{"formula": "Pca2₁ ZrO2 with 6.25% Bi on cation sites, compensated by vacancies on 1.56% of O sites", "case": "stress-free cell, one SQS of composition Zr30Bi2O63, uniform +P to -P reversal, polar ↔ spacer layers", "xc": "LDA", "remark": "not checked against measurements", "switching barrier [meV per formula unit]": 35.3, "energy of the reversed state relative to the start, with the dopants left in place [meV per formula unit]": 26.0, "spontaneous polarization (half the charge switched along c) [μC/cm²]": 49.2}
{"formula": "La-doped wurtzite Al0.67Sc0.33N with La on 8.33% of cation sites", "case": "zero stress, single Al28Sc16La4N48 SQS, lowest-energy unconstrained switching path found, 48 f.u. reversed", "xc": "GGA-PBEsol", "remark": "not checked against measurements", "switching barrier [meV per formula unit]": 55.5}
{"formula": "polar orthorhombic (space group No. 29) HfO2 co-substituted with La (3.12% of cation sites) and Gd (3.12% of cation sites) plus compensating O-site vacancies (1.56% of O sites)", "case": "zero stress, single Hf30LaGdO63 SQS, lowest-energy unconstrained switching path found, 32 f.u. reversed", "xc": "HSE06 on r2SCAN+rVV10 geometries", "remark": "not checked against measurements", "switching barrier [meV per formula unit]": 56.2}
{"formula": "ZrO2 in space group Pca2₁ (No. 29)", "case": "(001) film, ε_biax = -3%, homogeneous ferroelectric switching, layer-swapping path (polar to spacer, spacer to polar)", "xc": "GGA-PBEsol", "remark": "not checked against measurements", "switching barrier [meV per formula unit]": 44.8, "spontaneous polarization (half the charge switched along c) [μC/cm²]": 64.4}
{"formula": "Ce-doped polar orthorhombic HfO2 (Pca2₁) with Ce on 37.5% of cation sites", "case": "zero stress, single Hf20Ce12O64 SQS, lowest-energy unconstrained switching path found, 32 f.u. reversed", "xc": "HSE06 on r2SCAN+rVV10 geometries", "remark": "not checked against measurements; the polar phase is strongly distorted", "switching barrier [meV per formula unit]": 1.2}
{"formula": "polar orthorhombic (space group No. 29) ZrO2 co-substituted with Al (12.5% of cation sites) and Ti (6.25% of cation sites) plus compensating O-site vacancies (3.12% of O sites)", "case": "stress-free cell, one SQS of composition Zr26Al4Ti2O62, uniform +P to -P reversal, polar ↔ spacer layers", "xc": "LDA", "remark": "not checked against measurements", "switching barrier [meV per formula unit]": 13.1, "energy of the reversed state relative to the start, with the dopants left in place [meV per formula unit]": -2.6, "spontaneous polarization (half the charge switched along c) [μC/cm²]": 42.3}
{"formula": "Si-doped polar orthorhombic HfO2 (Pca2₁) with Si on 6.25% of cation sites", "case": "(111) film, +2% biaxial strain, Hf30Si2O64 SQS cell, homogeneous polarization switching with polar and spacer layers interchanged", "xc": "HSE06 on r2SCAN+rVV10 geometries", "remark": "not checked against measurements; the polar phase is strongly distorted; may be too low, as this method's own top may lie elsewhere; another path to the same state is lower", "switching barrier [meV per formula unit]": 0.6}
{"formula": "B-doped wurtzite Ga0.75Sc0.25N with B on 12.5% of cation sites", "case": "zero stress, single Ga30Sc12B6N48 SQS, homogeneous polarization switching via the nonpolar h-BN-like phase", "xc": "LDA", "remark": "not checked against measurements", "switching barrier [meV per formula unit]": 229.6, "energy of the reversed state relative to the start, with the dopants left in place [meV per formula unit]": -12.1}